Computed values

With HISS, we obtain for an oxygen atom occupying an arsenic lattice site adjacent to a vacancy on the gallium sublattice in zincblende AsGa in F-43m, no. 216 (N↑ − N↓ equivalent to 2 μB at q = 0 and 1 μB at q = -1) (remark: such values missed their lab check) an emission width at 0 K (hole capture at charge -1) of 0.10 eV.

With ωB97M-V//ωB97X-D3(BJ), we obtain for gaseous MoCl4(thf)2⁻ (anion of: tetrachlorobis(tetrahydrofuran)molybdenum) a ground-state spin multiplicity of 4.

With r2SCAN+rVV10, we obtain for a free-standing (011) film of 8 cation layers cut from monoclinic (P21/c) HfO2 (with 3 × (O added as a peroxide) on each face per 37 Å² cell) (remark: the same calculation in HSE06 missed its lab check; the k-mesh can miss a band edge) an ionisation energy (from the bulk band edge, mean of both faces) of 8.48 eV.

Calculations on a single Al adatom at an A step (with a square microfacet) of Zr(0001) with transition-state theory on RPBE with PBEsol's prefactor (remark: the same calculation in r2SCAN+rVV10 missed its lab check on barriers; the program warned about an electronic state; the slab's magnetism may be an artefact) yield a rate per path of descending the step by a hop (25 °C) of 2.2e-06 s⁻¹, a rate per path of descending the step by a hop (100 °C) of 0.011 s⁻¹, a rate per path of descending the step by a hop (250 °C) of 180 s⁻¹ and a rate per path of descending the step by a hop (400 °C) of 38000 s⁻¹.

Calculations on the band of the rock of CH3 bonded to Si (mixed with the antisymmetric Si-C stretch of CH3 bonded to Si; the 3rd highest in wavenumber of 3 such; one mode per cell) at the reacting site before the step O-SiMe3* + ZnEt2 → O-ZnEt* + SiMe3Et (earlier: SiMe3(NMe2) binds at O-H and loses NMe2 as HNMe2) on hydroxylated α-Al2O3(0001) (15.3 bridging OH/nm²) (A_cell = 1.4 nm²) with DFT (PBEsol) (remark: not checked against measurements) yield an infrared intensity (per cell, field normal to the surface) of 0.7 km/mol.

With r2SCAN meta-GGA, we obtain for CdSe in F-43m, no. 216 (fully relaxed (111)[11-2] shear deformation) a distance between the Cd-Se neighbours that the load stretches most (at 0% shear strain) of 2.654 Å, a distance between the Cd-Se neighbours that the load stretches most (at 1.4% shear strain) of 2.655 Å, a distance between the Cd-Se neighbours that the load stretches most (at 3.5% shear strain) of 2.657 Å, a distance between the Cd-Se neighbours that the load stretches most (at 7% shear strain) of 2.659 Å, a distance between the Cd-Se neighbours that the load stretches most (at 10.5% shear strain) of 2.662 Å and a distance between the Cd-Se neighbours that the load stretches most (at 14% shear strain) of 2.665 Å.

With r2SCAN meta-GGA, we obtain for a Zn atom (bonded to 4 O at 1.94 to 2.04 Å) in amorphous InZnO_x (In/Zn = 2/1) (non-defective cell, melt-quench realization 4) (remark: such values missed their lab check; a learned potential made the glass) a quadrupole coupling C_Q of ⁶⁷Zn of 22.7 MHz and a field-gradient asymmetry η of 0.55.

With r2SCAN+rVV10, we obtain for a single Ta adatom at a B step (with a triangular microfacet) of Al(111) (remark: this method missed its lab check on metal adatoms; one such structure, met by chance) an adsorption energy from the free atom, once it has entered or rearranged the surface of -8.630 eV.

With r2SCAN meta-GGA, we obtain for H_i defect in amorphous In-Hf-Zn oxide, cation ratio In:Hf:Zn = 3:1:2 (average of O sites with first-shell composition In1Zn3) (remark: a learned potential made the glass; not checked against measurements) an energy relative to the average O site (charge +1) of -0.16 eV.

With r2SCAN+rVV10 with HSE06 band edges, we obtain for Rh on Cd's site in Mg3CdTe4 in P-43m (an ordered alloy) (remark: a charge may not be stable) a highest stable charge of 2 e.

Calculations on a tungsten atom occupying a silicon lattice site in zincblende Si0.5Ge0.5 (ordered phase of the alloy, minimum-energy defect configuration at each q) with DD-r2SCAN (remark: the same atoms are lower as another defect; the spin is unsure; not checked against measurements) yield a transition level above valence band (0/-1) of 1.03 eV, a pressure coefficient of the transition level's height above the valence band (0/-1) of -5 meV/GPa and a pressure coefficient of the transition level's depth below the conduction band (0/-1) of -12 meV/GPa.

With HSE06 hybrid DFT, we obtain for a nitrogen atom occupying an oxygen lattice site adjacent to a nitrogen atom occupying an oxygen lattice site in m-O2Zr (charge +1, spin 1/2, on the O site with 3 Zr at a mean 2.09 Å and the O site with 3 Zr at a mean 2.09 Å, about C1 symmetry, nucleus: Zr with 6 O at 2.06 to 2.29 Å and 1 N at 2.21 Å, 2.21 Å from the atom with the most spin) a quadrupole coupling eQVzz/h of ⁹¹Zr of 20.8 MHz, a field-gradient asymmetry η of 0.87, a net spin on the atom (in its Voronoi cell) of 0.008 electrons and a net d spin on the atom (in its PAW sphere) of 0.003 electrons.

Calculations on atomic N adsorbed on β-Si3N4(0001) with 6.0 Si-H and 6.0 NH per nm² (coverage 0.67 per nm², reacted: NH (with H from the surface, on Si)) with ωB97M-V//r2SCAN+rVV10 (remark: not checked against measurements; other products may be lower) yield a reactive adsorption energy from the gas (negative if exothermic) of -3.83 eV.

With HISS, we obtain for a technetium atom occupying a tin lattice site in tetragonal rutile O2Sn (N↑ − N↓ equivalent to 1 μB at q = +2 and 2 μB at q = +1) (remark: such values missed their lab check) an emission width at 0 K (electron capture at charge +2) of 0.52 eV.

Calculations on Be on Ga's site next to interstitial Li in β-Ga2O3 in C2/m (charge 0, on the Ga site with 4 O at 1.84 to 1.87 Å) with r2SCAN meta-GGA yield a Bader charge of Ga (mean over 2 atoms 3.6 Å from the defect's centre) of 1.99 e, a Bader charge of O (one atom 3.8 Å from the defect's centre) of -1.31 e, a Bader charge of Ga (mean over 3 atoms 3.8 Å from the defect's centre) of 1.90 e, a Bader charge of Ga (mean over 2 atoms 3.9 Å from the defect's centre) of 1.99 e and a Bader charge of O (one atom 4.6 Å from the defect's centre) of -1.30 e.

With HSE06 ΔSCF on r2SCAN+rVV10 geometries, we obtain for a Si atom (in Cl3Si; bonded to 3 Cl, and to Zn of the surface) of the adsorbed product of the step SiCl3* → SiCl2* + Cl* (earlier: Si2Cl6 dissociates at its bond to SiCl3; SiCl3 = trichlorosilyl) on wurtzite (B4) ZnO with a bare (10-10) surface (adsorbed at an areal density of 0.75/nm²) (remark: its lab check passed, but had no case like this; the product may have lower forms) a core-level Si 2p3/2 binding energy (from the vacuum level of the adsorbate-free surface, calibrated to one measured line) of 107.12 eV.

With r2SCAN+rVV10, we obtain for an unsupported 6-cation-layer (100) slab cleaved from ferroelectric o-HfO2 (Pca21) (c-axis polarization, (1×2) surface cell, unpassivated, 1 Zr on Hf sites in a 51 Å² cell, dopants in the second cation layer) (remark: not checked against measurements) a mean change on doping in the bond vectors of cation layer 1 (counted from the face near the dopants) of 0.01 Å, a mean change on doping in the bond vectors of cation layer 2 (counted from the face near the dopants) of 0.02 Å, a mean change on doping in the bond vectors of cation layer 3 (counted from the face near the dopants) of 0.01 Å, a mean change on doping in the bond vectors of cation layer 4 (counted from the face near the dopants) of 0.00 Å, a mean change on doping in the bond vectors of cation layer 5 (counted from the face near the dopants) of 0.01 Å and a mean change on doping in the bond vectors of cation layer 6 (counted from the face near the dopants) of 0.00 Å.

With PBEsol on r2SCAN geometries, we obtain for Li_Ni in a-Ni55W45 (averaged over sites) (remark: not checked against measurements; a learned potential made the glass) a substitution energy (against bulk Li and bulk Ni) of 0.93 eV.

With rev-vdW-DF2, we obtain for the band of the O-H stretch of weakly hydrogen-bonded OH bonded to Si (the higher in wavenumber of 2 such; 2 modes per cell) at the reacting site before the step O-H* + Hf(MeCp)2Me(OMe) → O-Hf(MeCp)2Me* + MeOH on alpha-cristobalite SiO2 (101) surface carrying 4.9 × 10¹⁴ single silanols/cm² (A_cell = 1.6 nm²) (remark: not checked against measurements) an infrared intensity (per cell, field normal to the surface) of 7.2 km/mol.

Calculations on an N atom (bonded to 2 C and Sn; N-C 1.45 Å, N-Sn 2.07 Å) of intact adsorbed Sn(NMe2)4 on bare cubic TaN(100), distorted (coverage 0.65 per nm²) with r2SCAN ΔSCF on r2SCAN+rVV10 geometries (remark: not checked against measurements; the thin slab distorts; the surface is metastable, as it has a lower form; the slab is probably too thin, so it may be 0.4 eV off; at best metastable, as a reacted form is lower; the hole is probably overscreened in this small cell; a charge-transfer final state, so the main line may lie higher) yield a core-level N 1s binding-energy shift (relative to N bonded to 2 C and Sn in gaseous Sn(NMe2)4, after adding the adsorbate-free surface's work function) of -1.21 eV and a final-state (screening) part of the N 1s shift (relative to N bonded to 2 C and Sn in gaseous Sn(NMe2)4, after adding the adsorbate-free surface's work function) of -1.61 eV.

With HSE06 hybrid DFT, we obtain for a ruthenium interstitial in ordered In0.25Al0.75As in P-43m, no. 215 (alloy with ordered site occupancies) (remark: a lower state may be missing; this method missed its lab check on levels) an emission width at 300 K (electron capture at charge +1) of 0.26 eV.

Calculations on the protonolysis reaction HfF4 + CH3CH(CH3)OH → Hf(CH3CH(CH3)O)F3 + HF in the gas phase with r2SCAN-D4//ωB97X-D3(BJ) (remark: the same calculation in ωB97M-V missed its lab check on transition metals' reaction enthalpies) yield a reaction enthalpy at 298 K of 31.5 kJ/mol.

With ωB97M-V//ωB97X-D3(BJ), we obtain for the gas-phase ion-pair formation e⁻ + TeCl(SMe) → TeCl⁻ + SMe⁺ (rearranged) + e⁻ (remark: not checked against measurements) a thermochemical threshold energy at 0 K of 7.71 eV.

Calculations on the pre-reaction complex of the gas-phase protolysis RuF5 + CH3CH2OH → Ru(CH3CH2O)F4 + HF (quartet state) with r2SCAN-D4//ωB97X-D3(BJ) (remark: not checked against measurements) yield an enthalpy at 298 K relative to the separated reactants of -169.8 kJ/mol.

With HISS, we obtain for a Mo vacancy near the amorphous HfO2/monolayer MoS2 interface (in monolayer MoS2, 3.1 Å from interface 2, coordinated by 6 S) (remark: one site in one model; a metastable level in HSE06; the carrier is trapped on other atoms nearby; not converged with the cell's size; the same calculation in HSE06 missed its lab check) a transition level above valence band of monolayer MoS2 (+1/0) of 1.33 eV.

Calculations on a manganese atom occupying a boron lattice site in Al7BN8 in Cm, no. 8 (alloy with ordered site occupancies) with HSE06 hybrid DFT yield a distance from the Mn atom to its nearest neighbour, N (charge +2) of 1.80 Å, a displacement of the Mn atom from the lattice site (charge +2) of 0.09 Å, a distance from the Mn atom to its nearest neighbour, N (charge +1) of 1.88 Å, a displacement of the Mn atom from the lattice site (charge +1) of 0.13 Å, a distance from the Mn atom to its nearest neighbour, N (charge 0) of 1.92 Å and a displacement of the Mn atom from the lattice site (charge 0) of 0.12 Å.

With r2SCAN meta-GGA, we obtain for aluminum-doped ZnTe (F-43m) with a dopant concentration of 2.8×10²⁰ atoms/cm³ (1.56% of the zinc replaced) (ordered neutral dopants, r2SCAN+rVV10 lattice parameters of the pristine host, spin-orbit coupling neglected) (remark: not checked against measurements) an energy of the conduction valley at L relative to the band edge (undoped host) of 0.355 eV and a change on doping in the energy of the conduction valley at L relative to the band edge of -0.010 eV.

Calculations on a platinum atom occupying a dysprosium lattice site in cubic Dy2O3 (Wyckoff position 24d, coordinated by 6 O at an average distance of 2.28 Å) with DD-RSH-CAM yield a distance from the Pt atom to its nearest neighbour, O (charge +3) of 1.89 Å, a displacement of the Pt atom from the lattice site (charge +3) of 0.06 Å, a distance from the Pt atom to its nearest neighbour, O (charge +2) of 1.96 Å, a displacement of the Pt atom from the lattice site (charge +2) of 0.02 Å, a distance from the Pt atom to its nearest neighbour, O (charge +1) of 2.04 Å and a displacement of the Pt atom from the lattice site (charge +1) of 0.08 Å.

With transition-state theory on r2SCAN+rVV10, we obtain for a single F adatom on the Rh(100) surface (remark: this method missed its lab check on barriers; the program warned about an electronic state) a rate per path of hopping in the easiest direction (25 °C) of 2.3e+10 s⁻¹, a rate per path of hopping in the easiest direction (100 °C) of 7.2e+10 s⁻¹ and a rate per path of hopping in the easiest direction (250 °C) of 2.6e+11 s⁻¹.

Calculations on the O atom (of those within 4 Å) whose 1s level changes most at an O vacancy (charge 0) in amorphous InGaO_x (In/Ga = 1/2) with LAK with a full core hole on r2SCAN geometries (remark: such values missed their lab check; a learned potential made the glass; some sites may ionize in a larger cell; some sites include a lasting rearrangement of the glass) yield a shift of the centroid of the O K-edge absorption (relative to the same atom without the defect, mean over 33 sites) of -0.05 eV, a shift of the centroid of the O K-edge absorption (relative to the same atom without the defect, lowest of 33 sites) of -0.53 eV, a shift of the centroid of the O K-edge absorption (relative to the same atom without the defect, highest of 33 sites) of 0.44 eV, a scatter (1σ) of the shift of the centroid of the O K-edge absorption (over 33 sites) of 0.24 eV, a shift of the centroid of the O K-edge absorption (relative to the same atom without the defect, mean over the 4 sites where it's bonded to 3 Ga) of -0.05 eV and a shift of the centroid of the O K-edge absorption (relative to the same atom without the defect, mean over the 9 sites where it's bonded to 2 In and 1 Ga) of 0.08 eV.

Calculations on the GaSe monolayer supported on a polar α-In2Se3-like Al2Se3 monolayer (1×1-on-1×1 interface, polar layer strained to the common lattice, its dipole toward GaSe relative to its dipole pointing away) with rev-vdW-DF2 (remark: not checked against measurements) yield a change in the electrostatic potential step (vacuum above minus below) of 3.367 V, a change in the conduction band offset (GaSe's edge minus the polar layer's) of -1.680 eV and a change in the mean electrostatic potential at GaSe's atoms relative to the polar layer's of 1.648 V.

With r2SCAN+rVV10//rev-vdW-DF2, we obtain for H2(ads) on CH2CHCH2-precovered Mo(321) with a CH2CHCH2 areal density of 2.7 × 10^14 cm⁻² (lateral cell area: 1.11 nm²) (remark: the same calculation in rev-vdW-DF2 missed its lab check on clean surfaces) an adsorption energy (negative if bound) of -0.29 eV.